DFT results

Ta₄Nb₄MnFe (No. 65) by r²SCAN+SOC -> V/N 16.4 Å3/atom
HgCdS₂ (No. 8) by r²SCAN0 -> calculated direct band gap 2.066 eV
GaSc₃InN₅ (No. 44) by PET-OMAD-S (machine-learned potential) -> lowest zone-center optical phonon frequency (negative if imaginary) 53.28 cm^-1
MgCd2Hg2O5 (P1) by PBEsol+D3(BJ) (remark: doubtful: it includes the strain energy of another functional's geometry) -> formation energy referenced to the I4̄ phases of MgCd₄O₅ and MgHg₄O₅ -2.961 meV atom⁻¹
CdZnO₂ (No. 156) by HISS -> calculated bandgap energy 1.61 eV
Sc₄AgZn (No. 123) by rMS-RPBEl (remark: doubtful: it includes the strain energy of another functional's geometry) -> formation enthalpy -0.21 eV/atom
Zr5VAu2 (P-4m2) by HSE06 (remark: not the ground state) -> V/N 20.1 Å3/atom
MgPbGeO₄ (No. 26) by PBEsol -> bulk modulus K 70 GPa